Computed values

Al3V (space group I4/mmm), random substitution of vanadium by aluminum, 6.2 point defects per 100 sites of the D0₂₂ lattice, corresponding to 25% of the vanadium sites by LDA on PBEsol geometries → DOS at EF 0.37 states/(eV atom)
gas-phase ion-pair formation e⁻ + Ta(O)Me3 → Ta(O)Me2⁺ + CH3⁻ + e⁻ by r2SCAN-D4//ωB97X-D3(BJ) (remark: not checked against measurements) → thermochemical threshold at 0 K 10.72 eV
beta-Si3N4, gold interstitial defect, charge -2, spin 1/2, about Cs symmetry, nucleus: Au with 4 Si at 2.54 to 2.68 Å and 7 N at 2.65 to 2.88 Å, part of the defect, 2.68 Å from the atom with the most spin by DD-PBE0 on HSE06 geometries (remark: transition-metal guests' couplings missed their lab check; this charge is never the stable one) → isotropic part of the ¹⁹⁷Au hyperfine tensor 277 MHz, axial hyperfine constant b of the ¹⁹⁷Au nucleus (where A∥ = a + 2b) 2.31 MHz
a single Cu adatom on Cu(111) with Cr in a quarter of its top layer by DFT (PBEsol) (remark: the added element's arrangement is assumed) → nearest Cu neighbor distance in the transition-state geometry of the most favorable hop 2.28 Å, transition-state height above the clean surface's topmost atom, for the lowest-barrier hop 1.73 Å, Bader charge at the saddle point for the most favorable hop -0.05 e, magnitude of the adatom's Hirshfeld magnetic moment (spin only) at the easiest hop's transition state 0.14 μ_B